First-principles data

Within ωB97M-V//ωB97X-D3(BJ), the gas-phase dissociation dmap⁺ (rearranged) → (CH3)2NCH2C(O)CH3⁺ + H (parent molecule: 1-dimethylamino-2-propoxyl radical) (remark: not checked against measurements) is found to have an energy change on dissociation at 0 K of 3.94 eV.
Within r2SCAN on HSE06 geometries, a Ti–Zr defect pair (TiHf–ZrHf) in HfO₂ (space group Pca2₁) (charge -1, spin 1/2, about C1 symmetry, nucleus: Zr with 7 O at 2.04 to 2.30 Å, part of the defect, 3.73 Å from the atom with the most spin) (remark: not checked against measurements; the electron may be partly the host's own) is found to have a ⁹¹Zr nuclear quadrupole coupling constant (NQCC) of -21.6 MHz.
Within RPBE//rev-vdW-DF2, Si(CH₃)(CHCH₂) adsorbed on Al/Cu-terminated θ-CuAl₂(101) (remark: the same calculation in rev-vdW-DF2 missed its lab check; the surface itself rearranges) is found to have a ΔEf (vs. CH₄(g), SiH₄(g), H₂(g)) of 3.46 eV.
Within transition-state theory on rev-vdW-DF2//r2SCAN+rVV10, the etch step Cl2(g) → Cl (held as an anion, near the surface but with no covalent bond to it) + Cl (on a further Ge and a further Si), with the surface's Ge-Si parted (the first reaction of Cl2 near the Si-Ge back bond of (*Ge)2(*GeCl)SiCl) on Cl-terminated Si₀.₅Ge₀.₅(100)-(2×1) with one Cl per dimer atom (near the site: one Ge that starts bonded to Si at 2.38, Ge at 2.44, Ge at 2.44 and Ge at 2.45 Å, 1.22 nm² cell) (remark: r2SCAN+rVV10 missed its lab check on barriers; another bond may react more easily; one random arrangement of the alloy) is found to have a log10(r/s⁻¹) for barrier crossing per vacant site from the gas at 1 Torr and 25 °C of -1.7, a log10(r/s⁻¹) for barrier crossing per vacant site from the gas at 1 Torr and 250 °C of 0.0, a log10(r/s⁻¹) for barrier crossing per vacant site from the gas at 1 Torr and 600 °C of 1.1, a log10 of the rate constant in s⁻¹ for passage from the adsorbed state through the TS at 25 °C of 4.7 and a log10 of the rate constant in s⁻¹ for passage from the adsorbed state through the TS at 250 °C of 7.7.
Within r2SCAN+rVV10, the reaction CoCp(CO)2 → Co(C5H5)(CO)* + CO* (dissociative adsorption) on clean titanium (0001) surface (1.19 nm² slab cell) (remark: this method missed its lab check on barriers; r2SCAN+rVV10's magnetism here may be an artefact) is found to have a transition state energy with respect to the isolated reactants of -6.59 eV and an activation energy for the back reaction of 0.10 eV.
An In atom (neighbours O at 2.08, 2.10, 2.11, 2.21 and 2.22 Å; nearest metal In at 3.31 Å; 2.68 Å from the defect) at interstitial H (charge +1; as a hydroxyl; nearest metals In at 2.7 Å, In at 2.7 Å, In at 2.7 Å, In at 3.2 Å and In at 3.8 Å) in amorphous In₂O₃ (a-In₂O₃) was studied in r2SCAN ΔSCF (remark: not checked against measurements; a learned potential made the glass; the structure isn't a minimum in HSE06; without the cell's charged background, about 0.2 eV higher per unit of positive charge), where its indium 3d core-level binding energy minus its mean value in the film without defects equals 0.40 eV.
Within HSE06, a Hf-on-Ga substitution (HfGa) in zincblende GaAs (charge 0, spin 1/2, about D2 symmetry, nucleus: Ga with 4 As at 2.44 to 2.45 Å, 8.04 Å from the atom with the most spin, mean of 4 alike) is found to have a Voronoi spin population of the atom of 0.002 electrons.
Within HSE06, a Cl–Ge defect pair (ClO–GeZr) in monoclinic ZrO₂ (charge 0, spin 1/2, on the O site with 3 Zr at a mean 2.09 Å, about C1 symmetry, nucleus: O with 1 Ge at 1.99 Å and 2 Zr at 2.09 Å, 1.99 Å from the atom with the most spin) (remark: this charge is never the stable one) is found to have a principal component of A(¹⁷O) with the smallest absolute value of -12.9 MHz, a ¹⁷O principal hyperfine coupling constant (middle by magnitude) of -13.1 MHz, a largest-magnitude principal value of the ¹⁷O hyperfine tensor of -37.5 MHz and a core correction A1c to the ¹⁷O Fermi-contact hyperfine coupling of 6.46 MHz.